Q: What does r2SCAN+rVV10 give for Si on the Ge site in La₂NiGeO₆ (space group C2/m, #12) (1 out of 4) (remark: not the ground state; doubtful: it includes the strain energy of another functional's geometry)?
A: The substitution energy E_sub is -3.08 eV.

Q: What does LDA give for a neutral missing P atom (next to 2 B and 2 Ga) in GaB₄P₅ (space group Imm2, #44) (30-atom cell, μ_i = μ_i(pure element)) (remark: doubtful: it includes the strain energy of another functional's geometry)?
A: The energy of formation is 2.16 eV.

Q: What does SOGGA11 give for Pb on the In site (site 2 of 2) in intermetallic Ti₁₂AgIn₃ (space group P4/mmm, #123) (1 out of 6)?
A: The electronic density of states near the Fermi level (within about 0.4 eV) is 1.401 states/eV per atom.

Q: What does r2SCAN give for Lu substituting for Y in Y4ScSe4 (space group I4/m) (1 in 16)?
A: The electronic density of states near the Fermi level (within about 0.4 eV) is 0.631 states/eV per atom.

Q: What does PET-OMat-S (machine-learned potential) give for the (100) surface of HfZrNb2Sn2 (space group I4mm) (8.0 Å film)?
A: The surface energy is 1.72 J m-2.

Q: What does vdW-DF2 give for Fe on the Cu site in Cu₂HgSnTe₄ (copper mercury tin telluride) (space group I-42m, #121) (1 out of 8) (remark: doubtful: the moment doesn't fit the electron count, so bands are partly filled on this k-mesh)?
A: The calculated energy of the lowest unoccupied state relative to the highest occupied state is 0.000 eV.

Q: What does SCAN+rVV10 give for intermetallic SrIrIn₂ (space group Cmcm, #63)?
A: The electronic density of states near the Fermi level (within about 0.2 eV) is 0.482 states/eV per atom.

Q: What does HSE06+D3(BJ) give for Hf2TiS4Se2 (space group P-3m1)?
A: The calculated width of the largest electronic gap close to E_F is 0.730 eV and the calculated energy of the lowest unoccupied state relative to the highest occupied state is 0.730 eV.